Simulation summary

Formula, Space group, Method, Result
GdSCl, P2_1/c, r2SCAN+rVV10, mean Bader basin volume (Gd) 16.5 Å³; mean Bader basin volume (S) 28.9 Å³; mean Bader basin volume (Cl) 29.6 Å³
Rb3Ti3P7S25, P6_3, r2SCAN+rVV10, mean Bader basin volume (Rb) 29.9 Å³; mean Bader basin volume (Ti) 8.9 Å³; mean Bader basin volume (P) 10.1 Å³; mean Bader basin volume (S) 30.9 Å³
RbFeOsO6, P312, r2SCAN+U, mean Bader basin volume (Rb) 27.3 Å³; mean Bader basin volume (Fe) 7.8 Å³; mean Bader basin volume (Os) 9.1 Å³; mean Bader basin volume (O) 15.8 Å³
LiPdGaF6, P-31c, r2SCAN, mean Bader basin volume (Li) 2.8 Å³; mean Bader basin volume (Pd) 14.8 Å³; mean Bader basin volume (Ga) 6.4 Å³; mean Bader basin volume (F) 13.0 Å³
Mn3Co8Si5, Pm-3m, r2SCAN, mean Bader basin volume (Mn) 9.5 Å³; mean Bader basin volume (Co) 11.2 Å³; mean Bader basin volume (Si) 11.0 Å³
Sr2PdMoO6, C2/m, r2SCAN, mean Bader basin volume (Sr) 16.3 Å³; mean Bader basin volume (Pd) 16.4 Å³; mean Bader basin volume (Mo) 8.4 Å³; mean Bader basin volume (O) 13.1 Å³
La6IrAg5, Cmmm, r2SCAN, mean Bader basin volume (La) 23.9 Å³; mean Bader basin volume (Ir) 31.8 Å³; mean Bader basin volume (Ag) 29.3 Å³
V2Pd8Ag, C2/m, r2SCAN, mean Bader basin volume (V) 10.1 Å³; mean Bader basin volume (Pd) 16.1 Å³; mean Bader basin volume (Ag) 15.3 Å³
BaAgInTe3, P2_1/m, r2SCAN+rVV10, mean Bader basin volume (Ag) 22.1 Å³; mean Bader basin volume (Ba) 28.9 Å³; mean Bader basin volume (In) 24.1 Å³; mean Bader basin volume (Te) 44.5 Å³
La4Pt2Ag5, P2/m, r2SCAN, mean Bader basin volume (La) 22.8 Å³; mean Bader basin volume (Pt) 25.5 Å³; mean Bader basin volume (Ag) 26.8 Å³
Cu2BS3, Cmc2_1, r2SCAN, mean Bader basin volume (Cu) 12.5 Å³; mean Bader basin volume (B) 4.1 Å³; mean Bader basin volume (S) 20.7 Å³
SrRh6Sb3As, P-6m2, r2SCAN, mean Bader basin volume (Sr) 16.9 Å³; mean Bader basin volume (Rh) 17.5 Å³; mean Bader basin volume (Sb) 19.7 Å³; mean Bader basin volume (As) 13.9 Å³
ScMgNi2, Fm-3m, r2SCAN, mean Bader basin volume (Sc) 10.6 Å³; mean Bader basin volume (Mg) 5.5 Å³; mean Bader basin volume (Ni) 21.3 Å³
LiEu4(CN2)3I3, P6_3/mmc, r2SCAN, mean Bader basin volume (Li) 4.0 Å³; mean Bader basin volume (Eu) 20.0 Å³; mean Bader basin volume (C) 6.8 Å³; mean Bader basin volume (N) 16.3 Å³; mean Bader basin volume (I) 44.5 Å³
B4TeO8, C2/c, r2SCAN, mean Bader basin volume (B) 1.2 Å³; mean Bader basin volume (Te) 14.8 Å³; mean Bader basin volume (O) 11.7 Å³
AuNp(PO4)2, P-1, r2SCAN+U, mean Bader basin volume (Au) 32.5 Å³; mean Bader basin volume (Np) 15.4 Å³; mean Bader basin volume (P) 2.9 Å³; mean Bader basin volume (O) 16.9 Å³
C12I4F6, P21212, r2SCAN+rVV10, mean Bader basin volume (C) 9.5 Å³; mean Bader basin volume (I) 44.7 Å³; mean Bader basin volume (F) 15.2 Å³
C10H8CoN2O6V2, P-1, r2SCAN+rVV10, mean Bader basin volume (N) 12.9 Å³; mean Bader basin volume (H) 5.7 Å³; mean Bader basin volume (Co) 10.0 Å³; mean Bader basin volume (V) 7.7 Å³; mean Bader basin volume (C) 10.5 Å³; mean Bader basin volume (O) 17.3 Å³
Li2In5, P4/mbm, r2SCAN, mean Bader basin volume (Li) 3.9 Å³; mean Bader basin volume (In) 30.4 Å³
iridium, P4_2/mnm, r2SCAN, mean Bader basin volume (Ir) 14.4 Å³
LaYCuAg, P4mm, r2SCAN, mean Bader basin volume (La) 24.8 Å³; mean Bader basin volume (Y) 16.8 Å³; mean Bader basin volume (Cu) 25.1 Å³; mean Bader basin volume (Ag) 29.3 Å³
Na6HgF8, Fm-3m, r2SCAN, mean Bader basin volume (Na) 8.1 Å³; mean Bader basin volume (Hg) 17.5 Å³; mean Bader basin volume (F) 17.0 Å³
La6As3TeSe2, C2/m, r2SCAN+rVV10, mean Bader basin volume (La) 23.5 Å³; mean Bader basin volume (As) 35.1 Å³; mean Bader basin volume (Te) 40.6 Å³; mean Bader basin volume (Se) 34.9 Å³
LuCuB5O10, Ibam, r2SCAN+U, mean Bader basin volume (Lu) 11.5 Å³; mean Bader basin volume (Cu) 9.3 Å³; mean Bader basin volume (B) 1.4 Å³; mean Bader basin volume (O) 13.7 Å³